Computed values

- CuPt-ordered InGaP2 [R3m]: HSE06+D3 calculated smallest valence-to-conduction band separation at the same k-point 1.68 eV, crystallographic density Dx 4.61 g/cm^3, energy above the convex hull of competing phases 40 meV per atom; vs measured: band gap = 1.8 eV (CuPt-ordered, 298 K, approximate, spontaneously ordered sample)
- ordered ZnSe0.2S0.8 [I-4m2, No. 119]: r2SCANh low-frequency dielectric constant 8.4
- Zr6CO2 [P-31m, No. 162]: linear response in r2SCAN λep 0.95
- AuKSe2 [P4/mbm, No. 127]: DFT (r2SCAN) net magnetic moment μ 0.00 μB per atom
- VMg2N3 [Cmc21, No. 36]: DFT (r2SCAN) maximum thickness-mode coupling k_t² for longitudinal bulk acoustic waves 14.6 %, largest d33 over all crystal orientations 33.2 pC/N, maximum longitudinal piezoelectric stress coefficient 1.72 C/m2, maximum effective transverse piezoelectric coefficient e31,f 2.05 C/m2, maximum longitudinal piezoelectric voltage coefficient 167.1 mV m/N, highest thin-film figure of merit for energy harvesting (e31,f²/ε) 28.1 GPa
- ZnHgTeS [R3m, No. 160], (01-15) facet: r2SCAN+rVV10 surface energy γ 0.47 J/m2
- In3ScS6 [R3, No. 146]: DFT (r2SCAN) crystallographic density Dx 4.38 g/cm^3, energy above the convex hull of competing phases 38 meV per atom, energy of cohesion 3.98 eV/atom
- OsTh3Te2 [C2/m, No. 12], (10-1) facet: DFT (r2SCAN) WF 3.29 eV
- monoclinic HfF4, (10-1) facet: DFT (r2SCAN) surface energy γ 0.58 J/m2
- AcGe3 [P63/mmc]: DFT (r2SCAN) calculated band-gap energy 0.00 eV
- ScLiSi2 [Cmcm, No. 63]: DFT (r2SCAN) crystallographic density Dx 2.56 g/cm^3, energy above the convex hull of competing phases 39 meV per atom, energy of cohesion 4.24 eV/atom, density of states at the Fermi level 0.19 per eV per atom
- perovskite GaLuO3, (100) facet: DFT (r2SCAN) surface energy γ 1.52 J/m2
- Al2Au3Cu4 [P-1, No. 2], (210) facet: DFT (r2SCAN) WF 4.93 eV
- MnFe2Si [Fm-3m, No. 225]: r2SCAN+DMFT at 600 K with a fixed double counting T_vis of a 10 nm metal film from DMFT 15 %, calculated paramagnetic-state gap in the dynamical mean-field theory calculation of optical properties 0.0 eV, ratio of DMFT to DFT optical spectral weight up to 0.5 eV 37 %, absorption coefficient at a wavelength of 5000 nm from dynamical mean-field theory 17.6 per μm, reflectivity at 5000 nm (DMFT) 76 %, α_sol (flat surface, DMFT) 39.2 %
- Mg2HgSe3 [Imm2]: G0W0 from r2SCAN, with spin-orbit coupling where it matters, averaged at 300 K, over all directions average hole effective mass (G0W0) 0.817 mₑ
- Sn2Pr2O7 pyrochlore: DFT (r2SCAN) heat of formation -2.76 eV/atom